DFT results

[optB88-vdW//rev-vdW-DF2] the reaction Ta((CH3)3CN)(N(CH3)2)3* → Ta(N(CH3)2)3* + (CH3)3CN* on N-terminated ε-TaN(10-11) (remark: this method puts whole depositions too far uphill): ΔEr (each adsorbed species calculated separately) = -1.42 eV
[HISS] baddeleyite-type HfO2, substitutional Ba impurity at the Hf site paired with a substitutional F impurity at the O site, O site in a shell of 3 Hf, mean radius 2.08 Å, charge states -2 and -3 with net moments of 1 μB and 0 μB respectively (remark: it has rearranged away from the named sites; one charge is never the lowest (negative U); the host also self-traps holes; such values missed their lab check): spectral width of the emission at T = 0 K (h⁺ capture, initial q = -3) = 0.50 eV